DFT results

| crystal | system | method | remark | result |
|---|---|---|---|---|
| the gas-phase reaction Ni(EtCp)2 → Ni(cyclo[C(CH2)CHCHCHCH])(EtCp) + CH3 | - | optB88-vdW//PBE0-D3(BJ) | not checked against measurements | reaction enthalpy at 298 K 235.4 kJ/mol |
| gas-phase reaction Al(CH3CH(CH3)O)(CH3)2 + cyclo[OSiH2OSiH2] → Al(OSiH2OSiH2OCH(CH3)2)(CH3)2 | second reactant: a molecular model of a siloxane ring of two Si; surface modeled: silica | ωB97M-V//ωB97X-D3(BJ) | not checked against measurements; the new group bends back onto the metal, which a surface may not allow; the bond is only partly broken in the product | reaction enthalpy at 298 K -221.0 kJ/mol; Gibbs energy of reaction at 100 °C and 1 bar -150.1 kJ/mol; Gibbs energy of reaction at 200 °C and 1 bar -131.2 kJ/mol; Gibbs energy of reaction at 300 °C and 1 bar -112.6 kJ/mol; Gibbs energy of reaction at 400 °C and 1 bar -94.2 kJ/mol |
| gas-phase reaction SiPh(OMe)3 + H2O → SiPh(OH)(OMe)2 + MeOH | - | ωB97M-V//PBE0-D3(BJ) | not checked against measurements | reaction enthalpy at 298 K 3.8 kJ/mol; Gibbs energy of reaction at 298 K and 1 bar -1 kJ/mol; Gibbs energy of reaction at 500 K and 1 bar -5 kJ/mol; Gibbs energy of reaction at 700 K and 1 bar -11 kJ/mol |
| the gas-phase reaction Ir(EtCp)(cod) + H2 → IrH(cod) + EtCpH | cod: 1,5-cyclooctadiene | PBE0-D3(BJ) | not checked against measurements | reaction enthalpy at 298 K 236.5 kJ/mol; reaction entropy at 298 K and 1 bar 86 J/(mol K) |
| the gas-phase reaction CoCp(CO)2 + Si(NH2)4 → Co(NHSi(NH2)3)(CO)2 + CpH | second reactant: a molecular model of an amino group; surface modeled: silicon nitride | ωB97M-V//ωB97X-D3(BJ) | not checked against measurements; the new group bends back onto the metal, which a surface may not allow; a ground state's spin is unsure | reaction enthalpy at 298 K 102.3 kJ/mol; Gibbs energy of reaction at 100 °C and 1 bar 88.9 kJ/mol; Gibbs energy of reaction at 200 °C and 1 bar 86.2 kJ/mol; Gibbs energy of reaction at 300 °C and 1 bar 83.7 kJ/mol; Gibbs energy of reaction at 400 °C and 1 bar 81.3 kJ/mol |
| gas-phase reaction Si(CH3)3(N(C(CH3)(NCH(CH3)2))(CH(CH3)2)) → Si(CH3)3(N(C(CH3)(NCHCH3))(CH(CH3)2)) + CH3 | - | PBE0-D3(BJ) | not checked against measurements | reaction enthalpy at 298 K 294.3 kJ/mol; reaction entropy at 298 K and 1 bar 193 J/(mol K) |
| gas-phase reaction WOBr → WBr + O | - | RPBE//PBE0-D3(BJ) | not checked against measurements | reaction enthalpy at 298 K 734.2 kJ/mol |
| gas-phase reaction RuO3 → RuO + O2 | - | optB88-vdW//PBE0-D3(BJ) | not checked against measurements; spin-orbit coupling is treated only roughly | reaction enthalpy at 298 K 534.3 kJ/mol |
| the gas-phase reaction Co(Me-amd)2 → Co(Me-amd)(CH3) + CH3NCNCH3 | Me-amd: N,N'-dimethylacetamidinate | ωB97M-V//PBE0-D3(BJ) | not checked against measurements; a ground state's spin is unsure | reaction enthalpy at 298 K 234.3 kJ/mol |
| gas-phase reaction Ta(NtBu)(NMe2)3 + SiH4 → Ta(NtBu)H(NMe2)2 + SiH3(NMe2) | - | ωB97M-V//PBE0-D3(BJ) | not checked against measurements | reaction enthalpy at 298 K 45.9 kJ/mol; Gibbs energy of reaction at 298 K and 1 bar 30 kJ/mol; Gibbs energy of reaction at 500 K and 1 bar 18 kJ/mol; Gibbs energy of reaction at 700 K and 1 bar 6 kJ/mol |
| the gas-phase reaction CHCCHCCHCHO → CHCCHCCH + HCO | - | RPBE//PBE0-D3(BJ) | not checked against measurements | reaction enthalpy at 298 K 266.0 kJ/mol |
| gas-phase reaction CuCl + N2H4 → Cu(NH2NH) + HCl | - | r²SCAN-D4//ωB97X-D3(BJ) | the same calculation in ωB97M-V missed its lab check on transition metals' reaction enthalpies | reaction enthalpy at 298 K 115.8 kJ/mol |
| gas-phase reaction Al(CH3CH(CH3)O)(CH3)2 + Si(OH)(OSiH3)3 → Al(OSi(OSiH3)3)(CH3CH(CH3)O)(CH3) + CH4 | second reactant: a molecular model of a lone silanol; surface modeled: silica | PBE0-D3(BJ)//ωB97X-D3(BJ) | not checked against measurements; the new group bends back onto the metal, which a surface may not allow | reaction enthalpy at 298 K -177.0 kJ/mol |
| gas-phase oxidative addition Ru(PhEt) + HCl → RuH(PhEt)Cl | PhEt: ethylbenzene | ωB97M-V//ωB97X-D3(BJ) (ωB97X-V for some structures) | this method missed its lab check on transition metals' reaction enthalpies | reaction enthalpy at 298 K -230.0 kJ/mol; Gibbs energy of reaction at 100 °C and 1 bar -171.1 kJ/mol; Gibbs energy of reaction at 200 °C and 1 bar -154.8 kJ/mol; Gibbs energy of reaction at 300 °C and 1 bar -138.3 kJ/mol; Gibbs energy of reaction at 400 °C and 1 bar -121.9 kJ/mol |
| gas-phase reaction AlH2(CH3CH(CH3)O) → AlH(CH3CH(CH3)O) + H | - | r²SCAN-D4//PBE0-D3(BJ) | not checked against measurements | reaction enthalpy at 298 K 335.9 kJ/mol |
| gas-phase reaction BH2N(CH3)2 → BN(CH3)2 + H2 | - | optB88-vdW//PBE0-D3(BJ) | not checked against measurements | reaction enthalpy at 298 K 302.4 kJ/mol |
| the gas-phase reaction SiH3N(C(CH3)(NCH(CH3)2))(CH(CH3)2) → HiPr-amd + SiH2 | HiPr-amd: N,N'-diisopropylacetamidine | r²SCAN+rVV10//PBE0-D3(BJ) | not checked against measurements | reaction enthalpy at 298 K 286.2 kJ/mol |
| gas-phase oxidative addition RhCp(CO) + SiH4 → RhH(SiH3)Cp(CO) | - | r²SCAN-D4//ωB97X-D3(BJ) | the same calculation in ωB97M-V missed its lab check on transition metals' reaction enthalpies | reaction enthalpy at 298 K -221.8 kJ/mol |
| gas-phase silylation MoCp(CO)2(NO) + SiH4 → Mo(SiH3)(CO)2(NO) + CpH | - | PBE0-D3(BJ)//ωB97X-D3(BJ) | not checked against measurements | reaction enthalpy at 298 K 257.1 kJ/mol |
| gas-phase reaction HfCpCl3 + Si(OOH)(OSiH3)3 → Hf(OOSi(OSiH3)3)CpCl2 + HCl | second reactant: a molecular model of a hydroperoxide; surface modeled: silica | r²SCAN-D4//ωB97X-D3(BJ) | not checked against measurements; the new group bends back onto the metal, which a surface may not allow | reaction enthalpy at 298 K -18.6 kJ/mol |
| gas-phase reaction between MoO2F2 and SiH4 yielding the addition product MoH(O)(SiH3O)F2 | - | PW6B95-D3(BJ)//ωB97X-D3(BJ) | not checked against measurements | reaction enthalpy at 298 K -39.3 kJ/mol |
| the gas-phase protolysis Rh(CH2CHCHCH2)Cp + HCOOH → Rh(CH2CHCHCH2)(HCOO) + CpH | - | ωB97M-V//ωB97X-D3(BJ) | this method missed its lab check on transition metals' reaction enthalpies | reaction enthalpy at 298 K 96.3 kJ/mol; Gibbs energy of reaction at 100 °C and 1 bar 92.6 kJ/mol; Gibbs energy of reaction at 200 °C and 1 bar 91.7 kJ/mol; Gibbs energy of reaction at 300 °C and 1 bar 90.9 kJ/mol; Gibbs energy of reaction at 400 °C and 1 bar 90.0 kJ/mol |
| gas-phase reaction Si(vinyl)F3 → SiHF3 + C2H2 | - | CCSD(T)//PBE0-D3(BJ) | not checked against measurements | reaction enthalpy at 298 K 180.9 kJ/mol |
| gas-phase reaction AlH2(CH3O) → AlH(CH3O) + H | - | PBE0-D3(BJ) | not checked against measurements | reaction enthalpy at 298 K 332.5 kJ/mol; reaction entropy at 298 K and 1 bar 117 J/(mol K) |
| gas-phase reaction HfCl4 + HF → HfFCl3 + HCl | - | PBE0-D3(BJ) | - | reaction enthalpy at 298 K -17.3 kJ/mol; reaction entropy at 298 K and 1 bar 15 J/(mol K) |
| gas-phase reaction Al(CH3)2Cl + CH3OH → Al(CH3O)(CH3)Cl + CH4 | - | ωB97M-V//ωB97X-D3(BJ) | - | reaction enthalpy at 298 K -139.3 kJ/mol; Gibbs energy of reaction at 100 °C and 1 bar -129.0 kJ/mol; Gibbs energy of reaction at 200 °C and 1 bar -126.0 kJ/mol; Gibbs energy of reaction at 300 °C and 1 bar -122.8 kJ/mol; Gibbs energy of reaction at 400 °C and 1 bar -119.6 kJ/mol |
| the gas-phase reaction YH3 + NH3 → YH2(NH2) + H2 | - | ωB97M(2)//PBE0-D3(BJ) | not checked against measurements | reaction enthalpy at 298 K -114.7 kJ/mol |
| gas-phase reaction Ir(dmap)3 + H2O → Ir(OH)(dmap)2 + Hdmap | dmap: 1-dimethylamino-2-propoxo | ωB97M(2)//PBE0-D3(BJ) | not checked against measurements | reaction enthalpy at 298 K 64.9 kJ/mol |
| gas-phase reaction SnCl3(NHiPr) → SnHCl3 + HN=CMe2 | - | ωB97M(2)//PBE0-D3(BJ) | not checked against measurements | reaction enthalpy at 298 K 91.6 kJ/mol |
| gas-phase reaction Se(OtBu)2 → Se(OH)(OtBu) + Me2C=CH2 | - | CCSD(T)//PBE0-D3(BJ) | not checked against measurements | reaction enthalpy at 298 K 74.3 kJ/mol |
| the gas-phase reaction P(iPr)3 → PH(iPr)2 + propene | - | CCSD(T)//PBE0-D3(BJ) | not checked against measurements | reaction enthalpy at 298 K 87.7 kJ/mol |
| homogeneous gas reaction WO2Cl2 + SiCl2 → WO2(SiCl3)Cl (bond insertion) | - | PBE0-D3(BJ)//ωB97X-D3(BJ) | the same calculation in ωB97M-V missed its lab check on transition metals' reaction enthalpies | reaction enthalpy at 298 K -121.8 kJ/mol |